| compound | space group | system | theory | workfunction [eV] |
|---|---|---|---|---|
| Au5 In1 Pd6 | Immm | (001) surface plane, 18.7 Å film | DFT-PBEsol | 5.30 |
| B1 Pd6 Zn2 | - | film, in (111) orientation,, about 9 Å thick (on the ordered crystal's own axes) | v2-sregTM | 4.82 |
| Ge1 Pt1 U1 | Imm2 | (100) surface plane, 6.5 Å film | DFT-PBEsol | 3.90 |
| YAu8Al2 | C2/m | (110) surface, 8.1 Å film | DFT-r2SCAN | 4.86 |
| Ba1 Ca1 Pt1 | P4/nmm | (001) surface plane, 16.1 Å film | BEEF-vdW | 2.69 |
| S3 Sc6 Se2 | C2/m | (010) surface plane, 16.4 Å film | DFT-HSE06 | 3.22 |
| Bi3 Pd2 Sr2 | C2/m | (100) surface plane, 10.6 Å film | WC | 2.88 |
| Mn1 Ru2 Ta3 | - | film, in (110) orientation,, about 9 Å thick, with V for the outermost Mn | DFT-PBEsol | 4.70 |